Calculated properties

At the LC-ωPBE level, monoclinic W₃SeS₄Te (Cm, no. 8) shows a calculated band gap of 5.42 eV.
According to GGA-PBEsol, the (110) surface of monoclinic NbRh (P2₁/m, no. 11) (9.5 Å film) has a work function of 4.36 eV.
At the GGA-PBEsol level, orthorhombic La₃Co (Pnma, no. 62) shows a volume of 27.6 Å³/atom.
According to LDA, the (101̄0) surface of hexagonal Sc₃IrRh₂Sn₃ (P6̄2m, no. 189) (12.8 Å film) has a density of states within about 0.2 eV of the Fermi level of 0.684 states/eV per atom.
At the r²SCAN level, the (100) surface of monoclinic Al₃PAs₂ (C2, no. 5) (17.8 Å film) shows a surface energy of 0.94 J/m2.
As measured, FeNi4 (Fm-3m) has a work function of 5 eV. According to GGA-PBEsol, the (100) surface of monoclinic FeNi₄ (C2/m, no. 12) (7.1 Å film) has a work function of 4.91 eV.
Experiment gives HgSe (F-43m) a band gap of 0.0 eV (zero-gap material). According to DD-RSH-CAM, cinnabar-type HgSe (P3221) has a calculated widest gap near the Fermi level of 1.489 eV and a calculated gap between filled and empty levels of 1.489 eV.
According to HSE06, a (100) slab of ordered Hf₀.₅Ti₀.₅VO₄ (about 10 Å thick (on the ordered crystal's own axes), with Se for the outermost O) has a density of states within about 0.2 eV of the Fermi level of 0.082 states/eV per atom, a spin polarisation near the Fermi level of 67.13 % and a largest spin moment on one atom of 1.259 μB.
At the HSE06 level, a (112̄0) slab of MgLa₂HfO₆ (about 11 Å thick, with Se for the outermost O) shows an electron affinity of 3.76 eV.
According to BLYP, the (110) surface of cubic Hf₂C (Fd3̄m, no. 227) (8.1 Å film) has a work function of 2.58 eV.
According to r²SCAN+rVV10+SOC, As replacing P (As_P) in tetragonal CaIrNiP₂ (I4̄m2, no. 119) (1 in 10) (remark: doubtful: it includes the strain energy of another functional's geometry) has a substitution energy of 0.57 eV.
According to r²SCAN+D3(BJ), an ultrathin sheet of trigonal Sn₃S₅Se (P31m, no. 157) (2 layers) has a hole mass (harmonic mean over directions) of 0.478 m_e.
At the GGA-PBEsol level, the (001) surface of monoclinic Nb₂O₂F₃ (C2/c, no. 15) (8.1 Å film) shows a work function of 3.89 eV.
At the r²SCAN+rVV10 level, a neutral Ge-on-Te antisite (Ge_Te) (site 10 of 10) in monoclinic Ge₄Bi₃InTe₁₀ (Pm, no. 6) (36-atom cell) shows a mean outward shift of the defect site's first shell of neighbours of -0.190 Å and a largest shift of a host atom of 0.281 Å.
According to r²SCAN, the (001) surface of orthorhombic TiV₃ (Cmcm, no. 63) (6.3 Å film) has a surface energy of 2.36 J/m2.
At the r²SCAN level, the (100) surface of tetragonal MgHfZn (P4/nmm, no. 129) (9.6 Å film) shows a surface energy of 1.45 J/m2.
At the HSE06 level, the (100) surface of tetragonal NaAg₂AsO₄ (I4̄2m, no. 121) (7.4 Å film) shows an electron affinity of 4.79 eV.
At the GGA-PBEsol level, tetragonal K₂Ba₂Hg₂BiSb (P4̄m2, no. 115) shows a volume of 34.7 Å³/atom.
According to r²SCAN+D3(BJ)-ATM, trigonal RuCd₂C₆N₆ (P3̄1m, no. 162) has a calculated widest gap near the Fermi level of 3.181 eV and a calculated gap between filled and empty levels of 3.181 eV.
At the HSE06 level, Ga substituting for As (4-fold site) in BaCo6As4 (I4/mmm) (1 in 16) shows a density of states within about 0.4 eV of the Fermi level of 0.367 states/eV per atom.
According to HISS, the (111) surface of cubic ordered Mg₂Si₀.₂₅Sn₀.₇₅ (Pm3̄m, no. 221) (11.5 Å film) has an electron affinity of 2.79 eV.
According to HSE06, tetragonal Au₄In₅Sn₃ (I4̄2m, no. 121) has a volume of 24.3 Å³/atom.
According to GGA-PBEsol, the (010) surface of MnFe2Ga (Immm) (6.0 Å film) has a density of states within about 0.2 eV of the Fermi level of 0.970 states/eV per atom, a spin polarisation near the Fermi level of -15.30 % and a largest spin moment on one atom of 3.354 μB.
According to GGA-PBEsol, tetragonal Ti₄MoCo₃ (P4/mmm, no. 123) has a lowest optical phonon at the zone centre (negative if imaginary) of 74.14 cm⁻¹.